{"compound": "Sr3In2As4", "space_group": "C2/c", "method": "G0W0@r2SCAN (with r2SCAN's spin-orbit coupling added)", "theoretical least direct gap by G0W0 with spin-orbit coupling [eV]": 1.45, "theoretical excess of the least direct gap over the band gap by G0W0 with spin-orbit coupling [eV]": 0.00}
{"compound": "IrSn", "space_group": "P-62m", "method": "DFT-r2SCAN", "resistivity at 300 K of a square wire 8 nm wide in r2SCAN [μΩ cm]": 4.0}
{"compound": "NaYGeS₄", "space_group": "P2₁", "method": "r2SCAN, averaged at 300 K", "mean hole mass [mₑ]": 1.43}
{"compound": "ZrSnTe", "space_group": "P4/nmm", "method": "DFT-r2SCAN", "resistivity at 300 K of a square wire 8 nm wide in r2SCAN [μΩ cm]": 82.5}
{"compound": "Lu₂ZrS₄", "space_group": "Cmmm", "method": "DFT-r2SCAN", "density [g/cm³]": 6.30, "energy above competing phases [meV/atom]": 81, "cohesive energy [eV/atom]": 5.85, "states at Fermi level [per eV per atom]": 0.42}
{"compound": "BaSeCl₆", "space_group": "R3̄m", "method": "r2SCAN+rVV10", "magnetic moment [μB/atom]": 0.00}
{"compound": "LiBiW2O8", "space_group": "C2", "method": "DFT-PBEsol", "theoretical least direct gap [eV]": 3.35}
{"compound": "Pa₂MoOs₃Al₈", "space_group": "Cmcm", "method": "r2SCAN, Reuss's bound at 300 K", "Reuss bulk modulus at 300 K by r2SCAN [GPa]": 155.4}
{"compound": "NaAlSnS₄", "space_group": "I4̄", "method": "DFT-r2SCAN", "density [g/cm³]": 2.74, "energy above competing phases [meV/atom]": 32, "cohesive energy [eV/atom]": 3.81}
{"compound": "SrHgPb", "space_group": "P6₃mc", "method": "r2SCAN, fully quasi-harmonic", "mean linear thermal expansion at 300 K in the full quasi-harmonic approximation by r2SCAN [10⁻⁶/K]": 31.8}
{"compound": "AlB₄O₆N", "space_group": "P6₃mc", "method": "DFT-r2SCAN", "theoretical band gap [eV]": 8.38}
{"compound": "NaRhS2", "space_group": "R-3m", "system": "temperature: 300", "method": "Boltzmann equation in r2SCAN", "mean lattice thermal conductivity at 300 K by the Boltzmann equation in r2SCAN [W/(m K)]": 9.82, "lattice thermal conductivity in r2SCAN at 300 K in the worst direction [W/(m K)]": 2.82, "ratio of the lattice thermal conductivity in r2SCAN at 300 K in the best direction to that in the worst": 4.7, "mean width of the phonons, as a share of their frequency, in r2SCAN at 300 K [%]": 1.6, "share of the lattice thermal conductivity that is tunnelling between modes at 300 K by the Boltzmann equation in r2SCAN [%]": 1}